Computed values

## Pt2Ag3 in P42/m
vdW-DF3-opt1 results
density of states within about 0.2 eV of the Fermi level: 0.502 states/eV per atom

## (101) HfV2Ga4 surface in I4/mmm, 16.0-Å-thick slab
DFT (r2SCAN) results
density of states within about 0.2 eV of the Fermi level: 0.525 states/eV per atom

## SrMgAg2Ga2, (10-10) film, about 12 Å thick, with Hg for the outermost Ag
DFT (r2SCAN) results
remark: doubtful
density of states within about 0.2 eV of the Fermi level: 0.334 states/eV per atom

## (110) Co4ZnGa3 surface in P4/mmm, 6.0-Å-thick slab
DFT (PBEsol) results
density of states within about 0.2 eV of the Fermi level: 1.144 states/eV per atom
spin polarisation near the Fermi level: -50.88 %
largest spin moment on one atom: 0.663 μB

## Ti4C3O in R-3m
DFT (PBEsol) results
density of states within about 0.2 eV of the Fermi level: 0.384 states/eV per atom

## Hf4FeSi in P4/mcc, (110) surface, 9.0 Å film
DFT (PBEsol) results
density of states within about 0.2 eV of the Fermi level: 1.013 states/eV per atom

## LaRhAl2 in Cmcm
DFT (PBEsol) results
density of states within about 0.2 eV of the Fermi level: 0.515 states/eV per atom
shear modulus (Hill average): 37.91 GPa
Young's modulus (Hill average): 98.81 GPa
Poisson's ratio (Hill average): 0.303
longitudinal speed of sound in a polycrystal: 4.657 km/s
transverse speed of sound in a polycrystal: 2.475 km/s

## (110) K3Sb2 surface in C2/c, 12.9-Å-thick slab
DFT (r2SCAN) results
density of states within about 0.2 eV of the Fermi level: 0.714 states/eV per atom